Calculated properties

compound	case	theory	peak displacement of the struck atom (11.9 eV recoil) [Å]	peak displacement of the struck atom (17.2 eV recoil) [Å]	peak displacement of the struck atom (20.6 eV recoil) [Å]	peak displacement of the struck atom (24.8 eV recoil) [Å]	peak displacement of the struck atom (29.7 eV recoil) [Å]	peak displacement of the struck atom (32.6 eV recoil) [Å]
alumina	PKA on the O sublattice, corundum, PKA CN = 4 (Al), N = 190 atoms, T = 0 K, impulse ~3° off a ligand→PKA vector and 45° off a PKA→ligand vector, polar angle 60° from c, impact parameter b = 1.0 Å for the O atom 4.5 Å ahead	r²SCAN molecular dynamics	1.19	1.53	1.77	2.25	3.25	4.38